Within HSE, GeTc₂O₆ [C2/m] is found to have a calculated lowest direct bandgap of 2.90 eV and a ρ of 6.80 g/cm3.
Within r²SCAN, Ta21Os8C18 [P-1] (no spin) is found to have a B_0 of 333 GPa.